Q: What does r2SCAN give for PtNb₃Ta₂ (Cmmm, #65)?
A: The DOS within ~0.4 eV of EF is 0.852 states/eV per atom.

Task: estimate the r2SCAN result for ZnAu₂PtSc₄ (R-3m, #166).
Answer: DOS within ~0.4 eV of EF 0.637 states/eV per atom

Q: What does HSE06 give for the Ba_{Sr} defect in SnZn₄Au₃Sr₂ (P-4m2, #115) (25% Ba substitution)?
A: The DOS within ~0.4 eV of EF is 0.401 states/eV per atom.

Task: estimate the WC result for the Cu_{Zn} defect in Ga₂ZnMg₅ (P6₃/mmc, #194) (1-in-6 replacement).
Answer: DOS within ~0.4 eV of EF 0.273 states/eV per atom

Q: What does r2SCAN+D3(BJ)+SOC give for the Sc_{Sn} defect (10-fold site) in Sn₃Pt₂ (P6₃/mmc, #194) (4.17% Sc substitution)?
A: The DOS within ~0.4 eV of EF is 0.303 states/eV per atom.

Task: estimate the PBEsol result for a neutral Hf vacancy (next to 2 Hf, 5 Sc and 5 Zr) in Sc3Hf4Zr4 (P-1) (44-atom cell).
Answer: DOS within ~0.4 eV of EF 1.368 states/eV per atom

Q: What does r2SCAN+SOC give for a neutral C vacancy (next to 6 Hf) in Hf3VC4 (Pm-3m) (32-atom cell)?
A: The DOS within ~0.4 eV of EF is 0.389 states/eV per atom.

Q: What does vdW-DF3-opt1 give for ZrHf₂N (Pnna, #52)?
A: The DOS within ~0.4 eV of EF is 0.659 states/eV per atom.

Task: estimate the PBEsol result for Mn substituting for Ru in B2 TiRu (Pm-3m) (1 in 16) (remark: doubtful: the average over energy may be far from the value at the Fermi level itself, and can even change the other way).
Answer: DOS within ~0.4 eV of EF 0.290 states/eV per atom

Task: estimate the r2SCAN result for Sb substituting for Te in Te (Pm-3m) (1 in 64).
Answer: DOS within ~0.4 eV of EF 0.573 states/eV per atom

Task: estimate the HSE12s result for the V_{Sb}× defect in In₃SbSe₂ (I4/mmm, #139) (30-atom supercell).
Answer: DOS within ~0.4 eV of EF 0.242 states/eV per atom

Q: What does N12 give for the Pb_{Ga} defect in AlGaNbTi (Pmmm, #47) (1-in-8 replacement)?
A: The DOS within ~0.4 eV of EF is 0.588 states/eV per atom.